SnZrNiS3 in P2_1/m by r²SCAN+SOC → valence spin splitting 0.00 meV, valence spin splitting coefficient α 0.00 eV Å, conduction spin splitting 0.00 meV, conduction spin splitting coefficient α 0.00 eV Å